First-principles data

At the DFT-LDA level, a neutral Te_Ga center (site 2 of 3) in trigonal ordered In₀.₂₅Ga₀.₇₅Te₀.₂₅Se₀.₇₅ [No. 156] (under +2% of biaxial strain in the (0001) plane (on the ordered crystal's own axes), 32-atom cell, from the pure elements) (remark: doubtful: it includes the strain energy of another functional's geometry) shows an energy of formation of 2.14 eV.

According to PET-OMat-S (machine-learned potential), the (101) surface of tetragonal Sn₂Ru [No. 140] (10.6 Å film) has a surface energy per unit area of 0.89 J m⁻².

According to WC, the (112̄0) surface of hexagonal Y₂O₃ [No. 164] (3.7 Å film) (remark: doubtful: it includes the strain energy of another functional's geometry) has a surface energy per unit area of 1.26 J m⁻². Experiment gives Y2O3 (cubic, Ia-3) a mean surface energy of 1.66 J/m² (surface enthalpy).

According to DFT (PBE), the (112̄0) surface of trigonal PdRb₂C₂ [No. 164] (10.7 Å film) has a valence band maximum below the vacuum level of 2.30 eV.

At the DFT (PBEsol) level, an I_S center (6-fold site) in a sheet of Sb₂S₃ (under -0.5% of biaxial strain in its plane, 16.7% I) shows a vertical height h between the lowest and highest atoms of 8.809 angstrom, an average distance from the dopant site to its 6 nearest neighbors of 3.353 angstrom and a relative variation of the area per atom of 0.000 %.

At the HSE06@PBE level, a sheet of SnMgO2 [Aem2] (1 layer) shows an electron affinity (EA) of 2.97 eV.

At the LAK level, orthorhombic ordered AlP₀.₂₅As₀.₇₅ [No. 25] shows a calculated width of the largest electronic gap close to EF of 2.032 eV and a calculated electronic gap between occupied and empty levels of 2.032 eV.

According to MACE-MPA-0 (machine-learned potential), triclinic ordered ScIn₀.₅Ga₀.₅Al₂O₆ [No. 1] has a cell volume per atom of 11.4 Å3/atom.

At the r²SCANh level, an Ag_Cd center in trigonal ordered Cd₀.₁₂₅Zn₀.₈₇₅S [No. 156] (1 in 4) shows a calculated electronic gap between occupied and empty levels of 0.000 eV.

According to DFT (PBE), Cd5HgS2Se4 [P3m1] has an E_f of -0.54 eV/atom.

At the DFT (PBEsol) level, Pt3Au [Pm-3m] shows an E_f of 0.07 eV/atom.

At the LAK level, the (0001) surface of hexagonal GaBa₃N₃ [No. 176] (14.2 Å film) (remark: doubtful: it includes the strain energy of another functional's geometry) shows a surface energy per unit area of 0.40 J m⁻².

According to DFT (PBE), the (101̄1) surface of hexagonal Re [No. 194] (8.7 Å film) has a calculated bandgap of 0.00 eV. Measurements on bulk Re (phase not stated) find a band gap of 0 eV (a metal, no gap).

At the DFT (PBEsol) level, the (100) surface of monoclinic CoCuSr₄N₄ [No. 12] (18.6 Å film) shows a surface energy per unit area of 0.67 J m⁻².

At the DFT-LDA level, a Bi_Te center in trigonal ordered CdSe₀.₅Te₀.₅ [No. 156] (1 in 9) shows a substitution energy E_sub of 1.76 eV.

At the rev-vdW-DF2 level, Fe substituting for W in WMoSe3Te [P3m1] (1 in 4) shows a calculated electronic gap between occupied and empty levels of 0.000 eV.

According to DFT (PBEsol), Li4PH [I41/a] has a calculated bandgap of 1.09 eV.

At the PET-OMAD-S (machine-learned potential) level, NaLaAg2Zn2 [Cm] shows an E_f of -0.14 eV/atom.

At the DFT-LDA level, trigonal ordered Ge₀.₅Si₂Sn₀.₅C₂ [No. 156] shows a mean density of states in a window of roughly ±0.4 eV centred on EF of 0.140 states/eV per atom.

According to r2SCAN meta-GGA, the (11-20) surface of AlInO3 [R3c] (7.7 Å film) has an electron affinity (EA) of 4.45 eV.

According to SevenNet-0 (machine-learned potential), a P_O center (next to 4 Zn) in trigonal ordered Cd₀.₅Zn₀.₅O [No. 156] (1 in 16) has a substitution energy E_sub of 3.41 eV.

At the r²SCAN+rVV10 level, monoclinic Nb₂Zr₂Hf₂C₃N₃ [No. 6] (remark: doubtful: it includes the strain energy of another functional's geometry) shows a mixing energy relative to Hf₄Nb₂C₃N₃ and Zr₄Nb₂C₃N₃ in the Pm structure of 3.336 meV/atom.

At the DFT-LDA level, Mg2PtSi [P63/mmc] (remark: doubtful: it includes the strain energy of another functional's geometry) shows an E_f of -0.66 eV/atom.

At the PET-OMat-S (machine-learned potential) level, the (010) surface of orthorhombic Pt₂LaGeSi [No. 25] (15.1 Å film) shows a surface energy per unit area of 0.90 J m⁻².